CsCl-type TlBr (Pm-3m), carriers: electrons by a thermal average over PBEsol's bands (fitted to HSE06's, with spin-orbit coupling) → electron conductivity effective mass (HSE06) 0.304 m_e
CsSbO2 (#15) by a thermal average over PBEsol's bands (fitted to HSE06's) → electron conductivity effective mass (HSE06) 1.051 m_e
SmTlS2 (#166), carriers: both by a thermal average over PBEsol's bands (fitted to HSE06's) → electron conductivity effective mass (HSE06) 1.302 m_e, conductivity effective mass of holes from the HSE06 band structure 0.335 m_e
LuCsO2 (#166), carriers: electrons by a thermal average over PBEsol's bands (fitted to HSE06's) → electron conductivity effective mass (HSE06) 0.480 m_e
BeNH (beryllium imide) (#129), carriers: electrons by a thermal average over PBEsol's bands (fitted to HSE06's) → electron conductivity effective mass (HSE06) 0.533 m_e
CdNa2O2 (#139), carriers: electrons by a thermal average over PBEsol's bands (fitted to HSE06's) → electron conductivity effective mass (HSE06) 0.561 m_e
pyrite-type cadmium peroxide, carriers: electrons by a thermal average over PBEsol's bands (fitted to HSE06's) → electron conductivity effective mass (HSE06) 2.651 m_e
AlRbTe2 (#140), carriers: electrons by a thermal average over PBEsol's bands (fitted to HSE06's) → electron conductivity effective mass (HSE06) 0.372 m_e